DFT results

We ran r²SCAN on ZrO₂ (zirconium oxide) (C2/c) (no spin) and found that its density is 4.45 g/cm³ and its cohesive energy is 7.37 eV/atom. Measurements on ZrO2 (baddeleyite, P21/c) find a density of 5.89 g/cm³ (specific gravity). Measurements on ZrO2 (phase not stated) find a cohesive energy of 7.7 eV per atom (heat of atomization, solid oxide).

We ran r²SCAN+rVV10 on Ag₅BiSeS₃ (P4/mbm) and found that its density is 7.19 g/cm³, its energy above competing phases is 74 meV/atom, its cohesive energy is 3.16 eV/atom and its states at Fermi level is 0.01 per eV per atom.

We ran r²SCAN+rVV10 on GaHfSbO₆ (Pca2₁) and found that its density is 7.97 g/cm³, its energy above competing phases is 15 meV/atom and its cohesive energy is 5.81 eV/atom.

We ran r²SCAN on Ni4AlSi3 (Pm) and found that its density is 5.92 g/cm³, its energy above competing phases is 49 meV/atom, its cohesive energy is 5.01 eV/atom and its states at Fermi level is 0.23 per eV per atom.

When BiFe₃O₆ (P6₃/mcm) is calculated with r²SCAN+U+rVV10, the density is 6.24 g/cm³ and the energy above competing phases is 334 meV/atom.

We ran r²SCAN on Co2Pd3ZnAl3 (I4mm) and found that its density is 8.07 g/cm³, its energy above competing phases is 51 meV/atom, its cohesive energy is 4.39 eV/atom and its states at Fermi level is 0.50 per eV per atom.

When Sr₃ScInSb₄ (Cc) is calculated with r²SCAN, the density is 4.77 g/cm³, the energy above competing phases is 53 meV/atom and the cohesive energy is 3.48 eV/atom.

We ran r²SCAN on MoB2O6 (C2) and found that its density is 3.65 g/cm³, its energy above competing phases is 71 meV/atom and its cohesive energy is 6.16 eV/atom.

When BaMnSc₂S₅ (Cmcm) is calculated with r²SCAN+U+rVV10, the density is 3.77 g/cm³ and the energy above competing phases is 24 meV/atom.

When BaInBi (P3m1) is calculated with r²SCAN+rVV10, the density is 6.87 g/cm³, the energy above competing phases is 48 meV/atom and the cohesive energy is 3.24 eV/atom.

When Pd₃S₈ (R3̄) is calculated with r²SCAN, the density is 4.74 g/cm³, the energy above competing phases is 57 meV/atom, the cohesive energy is 3.49 eV/atom and the states at Fermi level is 0.39 per eV per atom.

When Sc2Ag3Ge3 (Pm) is calculated with r²SCAN, the density is 6.96 g/cm³, the energy above competing phases is 47 meV/atom, the cohesive energy is 3.94 eV/atom and the states at Fermi level is 0.20 per eV per atom.